Computed values

[ωB97X-D3(BJ)] the gas-phase ligand exchange InCl3 + BBr3 → InBrCl2 + BBr2Cl: interatomic distance R(In-Br) of the newly created bond in the first product = 2.41 Å, MBO(In–Br) for the new bond in the first product = 1.08, partial atomic charge (Hirshfeld) on In in product 1 = 0.63 e, d(B–Cl) of the new bond in the second product = 1.73 Å, BO_Mayer(B–Cl) of the new bond in product 2 = 1.36, q(B) (Hirshfeld, second product) = 0.11 e